Relaxed structures from a DFT study of an O vacancy near the interface of nitrided SiO2 on Si(001)

They can include metastable forms and reference structures, such as a clean host or a free molecule. Learned potentials proposed many of the starting structures, and made any amorphous part.

A periodic cell (H10N18O157Si338), relaxed in HSE06:
523
Lattice="12.1738 12.1738 0 -12.1738 12.1738 0 0.1774 0.0424 29.7856" pbc="T T T"
O 0.732 5.743 0.158
O -7.295 9.831 0.187
O 4.87 9.822 0.174
O 0.744 17.918 0.159
Si -1.479 11.734 0.336
Si 10.692 11.715 0.325
O 7.215 14.742 0.335
O -4.962 14.753 0.33
Si -10.567 12.456 0.368
Si 1.605 12.47 0.371
Si -3.416 15.221 0.545
Si 4.014 5.367 0.574
Si -1.411 7.872 0.612
Si 6.364 10.35 0.61
Si -5.803 10.363 0.626
Si 8.759 15.206 0.572
Si 4.027 17.543 0.578
Si -1.406 20.031 0.595
O 1.273 3.39 0.669
Si -8.746 9.27 0.728
Si 3.419 9.267 0.72
Si -6.396 14.08 0.682
Si 5.777 14.074 0.68
O 1.291 15.566 0.664
Si -3.672 19.133 0.713
Si -3.681 6.983 0.751
Si 0.067 6.329 1.577
Si 0.073 18.5 1.576
Si -2.383 13.439 1.737
Si 9.792 13.418 1.743
Si 1.404 2.188 1.768
Si -1.234 9.878 1.809
Si 1.409 14.372 1.772
Si -1.234 22.037 1.796
Si -3.564 4.949 1.904
Si 3.745 7.282 1.886
Si -4.823 8.637 1.916
Si 7.348 8.615 1.88
Si -7.321 15.829 1.919
Si 4.857 15.826 1.922
Si -3.56 17.121 1.899
Si 3.754 19.457 1.891
Si -9.755 10.927 1.966
Si 2.417 10.929 1.959
Si -6.073 12.204 2.019
Si 6.1 12.192 2.009
Si -0.537 1.827 3.117
Si -1.617 5.433 3.105
Si 1.832 6.75 3.138
Si -0.536 14.011 3.115
Si -1.614 17.604 3.103
Si 1.837 18.924 3.138
Si 5.558 7.908 3.239
Si 9.161 9.266 3.23
Si 0.594 10.298 3.247
Si -4.145 12.79 3.224
Si 8.024 12.777 3.223
Si -5.436 16.49 3.209
Si 6.738 16.487 3.215
Si 0.59 22.466 3.242
Si -6.617 7.912 3.255
Si -3.005 9.283 3.251
Si -7.94 11.635 3.309
Si 4.234 11.632 3.303
Si -9.097 15.133 3.264
Si 3.081 15.136 3.268
Si -2.32 19.494 4.447
Si 0.033 0.011 4.537
Si -1.119 3.64 4.534
Si 2.428 4.877 4.495
Si -2.318 7.325 4.452
Si 0.035 12.192 4.537
Si -4.795 14.644 4.544
Si 7.379 14.637 4.543
Si -1.118 15.817 4.536
Si 2.431 17.053 4.497
Si -6.025 6.1 4.612
Si 1.248 8.504 4.594
Si 4.898 9.749 4.568
Si -7.278 9.754 4.578
Si -6.026 18.275 4.606
Si 1.248 20.677 4.594
Si -3.593 11.026 4.666
Si 8.577 11.009 4.655
Si -8.475 13.411 4.701
Si 3.702 13.409 4.699
Si -2.967 3.072 5.899
Si 0.661 4.271 5.923
Si 4.269 5.485 5.887
Si -4.146 6.72 5.877
Si -0.574 7.915 5.927
Si 3.088 9.129 5.931
Si -5.45 10.378 5.944
Si 6.721 10.372 5.941
Si -2.967 15.251 5.901
Si 0.664 16.448 5.924
Si 4.27 17.659 5.892
Si -4.148 18.893 5.874
Si -0.577 20.087 5.924
Si 3.084 21.303 5.936
Si -1.743 11.608 5.969
Si 10.425 11.599 5.962
Si -10.341 12.786 5.962
Si 1.836 12.789 5.962
Si -6.6 14.03 5.958
Si 5.574 14.027 5.959
Si 1.26 2.462 7.301
Si -3.572 4.904 7.268
Si 0.046 6.098 7.283
Si 3.692 7.298 7.282
Si -4.798 8.533 7.26
Si 7.373 8.53 7.259
Si -1.153 9.75 7.295
Si -9.702 10.952 7.295
Si 2.475 10.952 7.292
Si -6.031 12.194 7.314
Si 6.142 12.189 7.313
Si -2.367 13.44 7.293
Si 9.804 13.432 7.29
Si 1.263 14.639 7.301
Si -7.258 15.862 7.281
Si 4.916 15.86 7.284
Si -3.573 17.081 7.269
Si 0.045 18.273 7.284
Si 3.691 19.473 7.285
Si -1.156 21.92 7.293
Si -6.635 7.915 8.622
Si 5.537 7.913 8.623
Si -2.99 9.149 8.642
Si 9.181 9.146 8.642
Si -7.873 11.578 8.646
Si 4.3 11.577 8.649
Si -4.188 12.802 8.643
Si 7.984 12.797 8.643
Si -5.423 16.487 8.627
Si 6.753 16.486 8.627
Si -0.557 1.861 8.663
Si 3.094 3.069 8.65
Si -1.765 5.512 8.653
Si 1.87 6.706 8.653
Si 0.672 10.335 8.664
Si -0.554 14.042 8.664
Si 3.094 15.243 8.655
Si -1.766 17.687 8.654
Si 1.869 18.879 8.656
Si 0.668 22.507 8.665
Si -1.143 3.702 10.007
Si 2.507 4.901 10.028
Si -6.021 6.123 10.023
Si 6.151 6.123 10.025
Si -2.384 7.333 10.023
Si 1.264 8.512 10.041
Si -7.269 9.736 9.989
Si 4.903 9.733 9.993
Si -3.593 10.971 10.001
Si 8.578 10.966 10.002
Si 0.065 12.187 9.983
Si -8.486 13.406 9.991
Si 3.685 13.406 9.996
Si -4.805 14.644 9.966
Si 7.369 14.641 9.964
Si -1.143 15.879 10.011
Si 2.505 17.075 10.033
Si -2.386 19.506 10.024
Si 1.26 20.685 10.042
Si 0.061 24.355 9.987
Si -2.98 3.095 11.323
Si -5.44 10.35 11.332
Si 6.734 10.344 11.336
Si -1.747 11.572 11.336
Si 10.422 11.561 11.343
Si -6.643 14.031 11.3
Si 5.532 14.029 11.301
Si -2.981 15.273 11.326
Si 0.683 4.288 11.382
Si 4.327 5.545 11.407
Si -4.199 6.723 11.4
Si -0.571 7.933 11.408
Si 3.088 9.127 11.399
Si -10.299 12.78 11.364
Si 1.871 12.782 11.371
Si 0.679 16.463 11.39
Si 4.329 17.717 11.406
Si -4.201 18.895 11.403
Si -0.575 20.103 11.411
Si 3.089 21.302 11.392
Si -6.087 12.188 12.634
Si 6.086 12.184 12.634
Si -2.333 13.438 12.619
Si 9.842 13.434 12.617
Si 1.316 2.447 12.711
Si -3.582 4.875 12.745
Si -4.828 8.561 12.743
Si -9.744 10.943 12.744
Si 1.307 14.622 12.721
Si -7.186 15.856 12.679
Si 4.99 15.853 12.681
Si 0.048 6.096 12.758
Si 3.715 7.359 12.835
Si 7.344 8.553 12.75
Si -1.172 9.782 12.759
Si 2.426 10.943 12.751
Si -3.583 17.051 12.753
Si 0.039 18.27 12.766
Si 3.716 19.535 12.826
Si -1.179 21.942 12.771
Si 7.966 12.836 13.849
Si -4.209 12.842 13.852
Si -0.522 1.819 14.032
Si -7.898 11.561 14.035
Si 4.276 11.556 14.038
Si -0.535 13.999 14.048
Si -8.982 15.238 14.016
Si 3.192 15.231 14.017
Si -1.755 5.424 14.126
Si -3.01 9.194 14.097
Si 9.158 9.168 14.118
Si -5.402 16.431 14.115
Si 6.778 16.43 14.114
Si -1.763 17.599 14.146
Si 1.833 18.911 14.142
Si 1.831 6.738 14.152
Si -6.6 7.988 14.194
Si 5.576 7.979 14.204
Si 0.611 10.363 14.196
Si 0.618 22.531 14.186
Si -3.638 11.146 15.306
Si 8.537 11.133 15.299
Si 2.528 4.846 15.374
Si -2.382 7.303 15.374
Si -8.412 13.407 15.371
Si 3.762 13.4 15.376
Si -4.763 14.54 15.356
Si 7.417 14.534 15.355
Si 2.527 17.02 15.364
Si -2.405 19.453 15.423
Si -1.125 3.568 15.481
Si 0.009 12.237 15.529
Si 12.196 12.23 15.517
Si -1.142 15.745 15.507
Si -6.007 18.223 15.508
Si 6.176 18.236 15.492
Si 1.185 8.535 15.599
Si -7.203 9.891 15.551
Si 4.97 9.883 15.552
Si 1.192 20.705 15.589
Si -6.415 13.461 16.613
Si 5.764 13.451 16.611
Si 0.883 3.866 16.706
Si 4.175 5.828 16.737
Si -4.238 6.997 16.728
Si -5.542 11.235 16.692
Si 6.634 11.223 16.686
Si -2.064 12.206 16.698
Si 10.125 12.182 16.679
Si -10.301 13.095 16.727
Si 1.868 13.095 16.732
Si -2.835 14.611 16.704
Si 9.376 14.583 16.663
Si 0.883 16.043 16.705
Si 4.18 18.005 16.713
Si 3.194 8.899 16.809
Si -4.264 19.121 16.796
Si 3.198 21.073 16.802
Si -0.796 8.095 16.881
H -1.385 9.465 16.939
Si -0.78 20.265 16.878
H -1.364 21.636 16.93
O 3.711 7.366 17.021
O -4.915 8.511 17.021
O 7.237 8.468 17.047
O 3.717 19.54 17.012
O 1.392 2.403 17.268
O 1.397 14.581 17.267
O 0.73 4.88 17.969
O -9.824 12.157 17.988
O 2.329 12.157 17.998
H -6.588 14.03 17.977
H 5.589 14.01 17.978
O 0.73 17.052 17.971
O -3.219 15.419 18.132
O 9.049 15.384 18.1
O 4.268 5.193 18.238
N 9.984 11.356 18.231
O 4.25 17.352 18.208
N 7.208 10.813 18.345
N -2.208 11.385 18.251
N -9.151 9.495 18.444
N 3.021 9.503 18.448
O 0.42 10.478 18.375
N -4.972 10.831 18.357
O 0.439 22.663 18.37
Si -5.117 9.126 18.525
Si 7.053 9.116 18.537
Si -10.198 10.809 18.81
Si 1.958 10.805 18.815
Si -3.75 6.702 19.023
O -6.591 8.767 19.039
O 5.585 8.761 19.07
Si -3.697 11.712 19.106
Si 8.498 11.676 19.085
Si -3.736 18.884 19.116
Si -0.975 7.476 19.233
Si -0.973 10.589 19.196
Si -0.932 19.661 19.227
Si -0.953 22.765 19.193
O -3.99 13.313 19.328
O 8.216 13.275 19.28
O -4.032 8.292 19.415
O 8.162 8.315 19.427
Si 0.858 5.236 19.538
Si 8.406 14.875 19.5
Si 0.87 17.409 19.537
O -5.004 5.846 19.551
Si -8.089 8.751 19.611
Si 4.078 8.761 19.623
Si -3.826 14.922 19.558
N -2.211 6.215 19.673
O 0.439 6.803 19.705
Si 3.836 17.774 19.723
N -2.161 18.413 19.678
O 0.478 18.982 19.702
Si 3.84 5.615 19.752
O 3.719 7.218 19.949
O 6.931 15.467 19.869
O -4.868 18.054 19.887
O 3.743 19.375 19.937
N -1.208 9.029 20.038
N -1.171 21.207 20.036
O 2.362 5.004 20.072
O -5.263 15.518 20.053
O 2.371 17.162 20.069
O -0.273 4.363 20.299
O -0.256 16.542 20.314
O 1.965 11.047 20.41
O -10.184 11.058 20.404
O -0.811 11.703 20.382
O 11.364 11.712 20.375
Si 6.567 16.904 20.537
O -3.398 11.189 20.615
O 8.788 11.163 20.599
Si -1.793 4.806 20.704
O 4.969 4.981 20.718
Si -1.768 17.008 20.712
O 4.971 17.099 20.663
N -2.765 3.304 20.796
N -2.78 15.538 20.827
Si -5.591 16.946 20.819
O -8.131 9.623 20.981
O 4.037 9.642 20.987
Si -2.06 11.694 21.412
Si 10.116 11.681 21.406
Si -9.252 10.592 21.638
Si 2.903 10.595 21.644
Si -1.441 9.034 21.775
Si -1.415 21.199 21.772
O 7.346 17.15 21.938
O -2.28 13.106 22.061
O 9.867 13.079 22.074
O -2.748 8.213 22.238
O -2.72 20.366 22.209
O -1.675 5.339 22.251
O -8.69 11.949 22.303
O 3.45 11.963 22.302
Si -2.827 14.587 22.313
Si 9.327 14.568 22.307
O -1.669 17.533 22.263
O -1.686 10.514 22.418
O 10.503 10.502 22.41
O -0.14 8.492 22.571
O -0.119 20.649 22.572
O 2.149 9.73 22.767
O 2.155 21.914 22.761
O -4.299 14.383 23.005
O 7.872 14.367 23.037
O -6.328 12.696 23.067
O 5.824 12.69 23.058
Si -5.14 17.685 23.119
O -1.782 3.009 23.339
O -1.761 15.192 23.346
O -4.749 19.272 23.294
O 5.458 5.408 23.433
Si -5.115 5.64 23.381
Si -1.178 4.487 23.541
O -4.72 7.201 23.532
Si -1.164 16.675 23.548
O 5.463 17.712 23.465
O 0.428 4.451 23.633
Si 0.929 9.123 23.61
Si -7.858 12.495 23.56
Si 4.292 12.51 23.551
O 0.44 16.636 23.624
Si -3.489 20.255 23.637
Si 0.948 21.287 23.608
Si -3.428 8.17 23.716
O 2.913 5.246 24.019
Si -5.18 13.4 23.97
Si 6.984 13.363 23.971
O 2.923 17.408 24
O 3.851 13.962 24.15
O -8.318 13.94 24.164
O 8.33 9.548 24.285
O -3.803 9.641 24.311
O -4.293 16.865 24.265
O -4.38 4.77 24.532
O 7.874 12.162 24.537
Si 4.404 5.408 24.623
H -2.497 7.544 24.647
O 1.388 7.918 24.583
O 0.352 10.283 24.563
O -4.264 12.238 24.564
Si 4.394 17.6 24.636
H -2.629 19.584 24.605
O 1.442 20.089 24.572
O 0.354 22.428 24.57
Si 1.587 4.655 24.729
O -7.986 11.396 24.742
O 4.142 11.424 24.742
Si 1.599 16.826 24.721
O -1.809 5.028 24.922
O -1.796 17.199 24.933
Si 8.679 10.904 25.132
O 10.236 11.348 25.064
O -1.907 11.429 25.094
Si -3.461 10.985 25.161
O -5.981 14.14 25.211
O 6.187 14.097 25.221
O 4.599 6.784 25.444
Si -7.54 14.629 25.439
Si 4.639 14.628 25.431
O -7.506 16.249 25.506
O 4.693 16.248 25.477
Si -3.252 16.78 25.522
O 4.533 18.953 25.506
O 1.892 3.309 25.558
Si -3.207 4.632 25.645
O 1.896 15.481 25.553
Si -0.533 10.905 25.746
Si -0.554 23.047 25.737
O 1.122 5.672 25.872
O -6.816 9.384 25.905
O 5.314 9.405 25.875
O 1.154 17.846 25.867
Si 0.913 19.412 25.942
Si 0.865 7.236 25.953
Si -7.805 10.657 26.149
Si 4.329 10.674 26.141
O -0.707 7.409 26.23
O -3.164 15.311 26.209
O -0.663 19.593 26.193
O 9.043 15.313 26.262
Si 5.238 7.88 26.448
Si -6.918 7.858 26.474
O 0.31 12.047 26.503
O 0.283 24.204 26.481
O -9.188 10.02 26.719
O 2.95 10.035 26.716
O 8.328 10.723 26.702
O -3.832 10.77 26.718
O -3.669 17.798 26.679
O -5.451 7.355 26.839
O -3.484 5.643 26.85
O 6.702 7.454 26.89
O -0.925 9.852 26.898
N -8.392 14.218 26.902
N 3.782 14.228 26.897
O -0.933 22.011 26.91
Si 2.291 2.921 27.079
Si 2.294 15.107 27.078
O 1.628 7.839 27.225
O 1.675 19.999 27.223
O -2.951 20.288 27.206
O -2.977 8.183 27.256
Si -1.38 8.381 27.326
O -7.321 11.752 27.257
O 4.831 11.754 27.255
Si -1.363 20.524 27.305
Si -4.037 6.996 27.504
O -1.383 13.713 27.471
O 10.796 13.684 27.491
Si -4.056 19.145 27.452
Si 9.382 14.434 27.588
Si -2.802 14.463 27.555
O 1.161 1.98 27.698
O 4.223 7.935 27.707
Si 2.826 8.762 27.719
H 7.265 13.493 27.72
O 1.154 14.186 27.709
Si 2.861 20.93 27.733
Si 0.052 0.831 27.754
Si 0.047 13.034 27.76
N -3.948 13.233 27.838
N 8.228 13.203 27.824
H -4.914 13.523 27.766
O 4.272 20.123 27.758
O 2.32 4.211 28.08
Si 8.434 11.531 28.105
Si -3.735 11.564 28.126
Si -7.966 13.021 28.057
Si 4.202 13.031 28.054
O 2.338 16.4 28.075
O -2.663 3.297 28.844
O -0.861 8.074 28.809
O -2.683 15.507 28.81
O -0.852 20.208 28.79
O 9.857 11.334 28.883
O -2.309 11.357 28.891
O 7.301 10.851 29.037
O -9.228 12.595 28.981
O 2.939 12.614 28.981
O -6.837 13.653 29.026
O 5.336 13.656 29.022
O -4.155 18.857 29.025
O -4.221 6.773 29.078
O -4.864 10.871 29.056
H 5.09 5.617 29.195
O 2.562 9.19 29.238
H 5.107 17.791 29.203
O 2.572 21.367 29.245
N 0.206 0.104 29.341
N 0.201 12.306 29.348
Si 2.073 4.675 29.63
Si 2.089 16.854 29.628
